Calculated properties

Formula & Space group & Case & Functional & EA [eV] \\
\hline
murdochite-type Ni$_{6}$MnO$_{8}$(100) slab & - & Ni$_{2}$MnO$_{4}$ termination above O, from the bulk band edges & r2SCAN+U & 3.63 \\
monoclinic Fe$_{2}$(OH)$_{3}$Cl (iron(II) hydroxychloride) & C2/m, No. 12 & (11$\bar{1}$)-oriented surface, O$_{2}$H$_{2}$ termination above 2 Fe, from the bulk band edges & HSE06 & 2.00 \\
orthorhombic NaGaH$_{4}$ (sodium tetrahydridogallate) & Cmcm, No. 63 & (010)-oriented surface, 2 H termination above NaGa, from the bulk band edges & HSE06 & 1.43 \\
orthorhombic C$_{2}$H$_{2}$AgClN$_{2}$S$_{2}$(010) slab & P2$_{1}$2$_{1}$2$_{1}$, No. 19 & H (out of NH) termination above Cl, S, AgC, N (out of NH) and C, from the bulk band edges & r2SCAN+rVV10 & 3.09 \\
orthorhombic caesium lead bromide(010) slab & - & half a layer of Pb termination above Br, from the bulk band edges & HSE06 & 2.62 \\
monoclinic strontium cobalt fluoride (SrCoF$_{5}$) & C2/c, No. 15 & (110)-oriented surface, F termination above F and Sr, from the bulk band edges & r2SCAN+U & 5.91 \\
hexagonal barium gallium oxide (BaGa$_{4}$O$_{7}$) & P6$_{3}$/m, No. 176 & (0001)-oriented surface, Ga termination above 3 O, from the bulk band edges & r2SCAN & 3.27 \\
MgB4 & Pnma & (001) surface, ending in 2 B over MgB2, from the bulk band edges & r2SCAN & 3.73 \\
fresnoite-type barium titanium germanate(110) slab & P4bm, No. 100 & half a layer of O termination above Ba, from the bulk band edges & r2SCAN & 1.70 \\
monoclinic gold tin phosphide (Au$_{3}$SnP$_{7}$) & P2$_{1}$/m, No. 11 & (100)-oriented surface, Au$_{2}$Sn termination above 2 P, from the bulk band edges & r2SCAN & 4.73 \\
monoclinic lanthanum gallium nitride (La$_{2}$GaN$_{3}$) & C2/c, No. 15 & (010)-oriented surface, 2 La termination above 2 N, from the bulk band edges & r2SCAN & 0.35 \\
orthorhombic Cd$_{2}$GeP$_{4}$(101) slab & Pnma, No. 62 & 2 Cd termination above P, from the bulk band edges & r2SCAN & 3.89 \\
monoclinic KInP$_{2}$O$_{7}$ (potassium indium pyrophosphate) & P2$_{1}$/c, No. 14 & (001)-oriented surface, half a layer of O termination above O, from the bulk band edges & r2SCAN & 2.88 \\
rhombohedral Ce(HCO$_{2}$)$_{3}$ (cerium triformate) & R3m, No. 160 & (11$\bar{2}$0)-oriented surface, O termination above H, C and O, from the bulk band edges & HSE06 & 1.81 \\
AlRhO3 & P63/mmc & (0001) surface, ending in half a plane of AlO over O, from the bulk band edges & HSE06 & 3.34 \\
Ti3Pt4Bi2Sb2 & I-42m & (101) surface, ending in half a plane of Bi over Pt, from the bulk band edges & r2SCAN & 3.82 \\